First-principles data

orthorhombic PdSe2 (space group Pbca), neutral Se vacancy, 24-atom cell, Se-rich by optB88-vdW (remark: doubtful: it includes the strain energy of another functional's geometry) -> ΔEf 1.20 eV
Fe8S4TeSe3, sheet by GGA-PBEsol -> mean NN distance 2.190 angstrom, separation of the outermost nuclei along the surface normal 2.799 angstrom, cell length a 7.229 angstrom, avg. distance from Se to its 4 NNs 2.291 angstrom, avg. distance from Te to its 4 NNs 2.456 angstrom
ordered Mg₀.₅Zn₀.₅S₀.₂₅Se₀.₇₅ (space group P3m1), aluminum substitutional on zinc (next to 4 Se), 12.5% Al by r²SCAN (remark: doubtful: the moment doesn't fit the electron count, so bands are partly filled on this k-mesh) -> total spin magnetic moment of the cell 0.558 μ_B, maximum site-projected spin moment 0.045 μ_B
Zr6MnTe2 (space group P-62m) by GGA-PBE -> magnetic moment per atom 0.16 μB/atom